We ran r2SCAN on CsSi8H [P21/m, no. 11] and found that its volume per atom is 21 Å3/atom.

We ran a fit to the RPA's screening (on r2SCAN's bands) on double perovskite Sr2AlTaO6 [Fm-3m] and found that its inverse screening length is 1.47 Å⁻¹.

When HgZnGeTe4 [I-4, no. 82] (temperature: 600, bands: hse06, carriers: electrons, doping: 19) is calculated with AMSET without the carriers' screening of phonons (r2SCAN's bands fitted to HSE06's, with spin-orbit coupling), the Seebeck coefficient calculated with AMSET at 600 K and an electron concentration of 10¹⁹ cm⁻³ is -419 uV/K, the (S²σ)_max (n-type, T = 600 K, AMSET) is 12.2 μW/(cm K²), the maximum n-type power factor along the best axis at 600 K (AMSET) is 16.7 μW/(cm K²), the n-type power factor anisotropy at 600 K (AMSET, best-axis peak over worst-axis value at the same doping) is 4.9 and the peak dimensionless figure of merit for electron carriers at 600 K with an assumed phonon thermal conductivity κ_ph is 0.55.

When the (01-18) facet of SrLa2Si2S2 [R-3m, no. 166] is calculated with PBEsol, the specific surface energy is 0.8 J/m².

When Cs4HgGa2SiTe8 [Cc, no. 9] is calculated with r2SCAN, the theoretical density is 4.85 g/cm^3, the formation energy with respect to competing phases is 16 meV atom⁻¹ and the crystal binding energy relative to isolated atoms is 2.77 eV per atom.

We ran r2SCAN on HfTaC2 [P4/mmm] and found that its ΔH_f is -0.9 eV per atom.

When Rb2NiAs2 [Cmcm] is calculated with r2SCAN, of the electrons alone, at long wavelengths, the optical anisotropy Δn is 0.695 and the optical refractive index is 2.736.

When K5Ba2Te3 [R3m] is calculated with r2SCAN+rVV10, the spectral width of the transparent region above the lowest plasmon frequency is 1.37 eV, the width of the hyperbolic energy window is 0.23 eV, the CIE 1976 a,b chroma is 19, the color coordinate L* is 29, the a* value is 2 and the b* is -19.

We ran Boltzmann equation in r2SCAN, with Ga's mass set to 27 on Cr4Ga [R-3m, no. 166] (temperature: 300, mass of: Ga, mass: 27.0) and found that its mean phonon Γ/ω at 300 K (r2SCAN BTE, atomic mass of one species altered) is 0.20 %, its share of κ_lat due to interband phonon tunnelling at 300 K (r2SCAN, Boltzmann equation, mass substitution on one element) is 0.00 %, its relative weight of four-phonon processes in the scattering of heat-conducting phonons at 300 K after changing the mass of one atomic species (r2SCAN Boltzmann transport) is 6.0 % and its mean free path above which phonons carry half of the heat at 300 K (Boltzmann transport equation, r²SCAN, altered mass for one element) is 46.4 nm.

When the (012) facet of MgFe2PdO6 [Pna21, no. 33] is calculated with r2SCAN+U (remark: may be polar), the specific surface energy is 1.2 J/m².

When HfGe3O8 [C2/m, no. 12] is calculated with HSE06, the volume per atom is 10 Å3/atom.

We ran r2SCAN+rVV10 on Al5C3N [P63/mmc, no. 194] and found that its modulus of elasticity in shear is 125 GPa and its elastic modulus (E) is 304 GPa.

We ran DD-r2SCANH on K4Pr2Se3S4 [P2] (remark: 4f levels left out) and found that its E_g^dir − E_g (DD-r2SCANH) is 0.28 eV.

Experimentally, Ni3P (I-4) has a density of 7.7 g/cm³ (Fe3P type, 298 K). When nickelphosphide (Ni3P) is calculated with r2SCAN, the theoretical density is 8.08 g/cm^3, the formation energy with respect to competing phases is -16 meV atom⁻¹, the crystal binding energy relative to isolated atoms is 4.77 eV per atom and the electronic DOS g(E_F) is 0.54 per eV per atom.

When CsScSnS4 [C2/m, no. 12] is calculated with HSEsol, the computed band gap E_g is 1.6 eV.

When NaSrCaAu2 [P42/mnm, no. 136] is calculated with r2SCAN, the r2SCAN resistivity of a square wire of width 8 nm at 300 K is 50.4 uOhm cm.

When Hg2Mo2O7 [P-1, no. 2] is calculated with PBEsol, the ΔH_f is -1.5 eV per atom.

When LiSrPbReO6 [R3, no. 146] is calculated with Meep, on r2SCAN with the gap of HSE06, the WGP ER (λ = 248 nm) is 18.2 dB and the wire-grid transmission for the passed polarisation at 248 nm is 44 %.

When BaLu2PdO5 [Pnma] (temperature: 300) is calculated with r2SCAN, the lattice thermal conductivity along the most conductive direction at 300 K (BTE, r2SCAN) is 2.49 W/(m K), the average LTC at 300 K excluding isotope scattering, from r2SCAN Boltzmann transport calculations is 2.22 W/(m K), the τ_4ph⁻¹/τ_tot⁻¹ for heat-carrying modes (r2SCAN-BTE, T = 300 K) is 9.0 %, the phonon mean-free-path at a normalised accumulated thermal conductivity of 0.5 at 300 K (Peierls–Boltzmann equation, r²SCAN) is 19.3 nm, the κ_L along a at 300 K (BTE, r2SCAN) is 2.21 W/(m K) and the κ_ph(300 K) parallel to b from the Peierls–Boltzmann equation at the r²SCAN level is 2.49 W/(m K).

We ran r2SCAN on the (0001) facet of CaCu2Al [R-3m, no. 166] and found that its specific surface energy is 1.1 J/m².

We ran r2SCAN+rVV10 on the (110) facet of (NO)(B2F7) [P1, no. 1] (remark: may be polar) and found that its specific surface energy is 0.2 J/m².

When LiO2 [P63/mmc, no. 194] is calculated with r2SCAN, the theoretical density is 2.40 g/cm^3, the formation energy with respect to competing phases is 42 meV atom⁻¹, the crystal binding energy relative to isolated atoms is 3.41 eV per atom and the electronic DOS g(E_F) is 0.27 per eV per atom.

When ErCoB4 [Cmmm, no. 65] is calculated with r2SCAN (remark: 4f moments left out), the magnetization M is 0.0 μ_B/atom.

When the (101) facet of Mg5In2Ga [I4/mcm, no. 140] is calculated with r2SCAN, the vacuum work function is 3.8 eV.

When NaCuSnGeTe3 [P63mc, no. 186] is calculated with HSEsol, the magnetization M is 0.0 μ_B/atom.

When Au4Al3 [I4/mmm, no. 139] is calculated with r2SCAN, the modulus of elasticity in shear is 36 GPa and the elastic modulus (E) is 99 GPa.

When ScAlN2 [Pna21] is calculated with r2SCAN, the magnetization M is 0.0 μ_B/atom.

We ran r2SCAN on Sr3Mg4Zn2N6 [C2/m, no. 12] and found that its magnetization M is 0.0 μ_B/atom.

When the (114) facet of Pt4SeS3 [P-4m2, no. 115] is calculated with r2SCAN, the specific surface energy is 1.0 J/m².

We ran DD-RSH-CAM with spin-orbit coupling on Li5MgZnAs3 [Cm, no. 8] and found that its computed band gap E_g is 1.8 eV.

We ran r2SCAN+rVV10 on W3BS8 [Pmc21, no. 26] (temperature: 300) and found that its τ_4ph⁻¹/τ_tot⁻¹ for heat-carrying modes (r2SCAN-BTE, T = 300 K) is 11.0 % and its phonon mean-free-path at a normalised accumulated thermal conductivity of 0.5 at 300 K (Peierls–Boltzmann equation, r²SCAN) is 103.7 nm.

We ran LAK on LiLa3Se4 [I4/mmm, no. 139] and found that its volume per atom is 29 Å3/atom.